With ωB97M-V/SMD//B3LYP-D4, we obtain for the second transition state in the aqueous cleavage of the Al-N bond of Al(NH2)2(NH3)-NHAl(NH2)2(NH3) (a cluster model of AlN) by H2O2 (keeping its O-O bond) (3 further explicit waters, etchant at 1 mol/L, a path on which the metal first binds the new group; at this point: Al-N breaks) a Wiberg bond index of the Al–N bond to the leaving group of 0.11, an IAO net charge q(Al) of the central atom of 1.39 e and an IAO partial charge of the leaving nitrogen atom of -1.05 e.
With ωB97M-V/SMD//B3LYP-D4, we obtain for the hydrolysis TS of the Al-N bond in the AlN cluster model AlF2(H2O)-NHAl(OH)2(H2O), solvated in water (3 further explicit waters, in pure water, hydrolysis; at this point: Al-N breaks) a Wiberg bond index of the Al–N bond to the leaving group of 0.10, an IAO net charge q(Al) of the central atom of 1.58 e and an IAO partial charge of the leaving nitrogen atom of -1.07 e.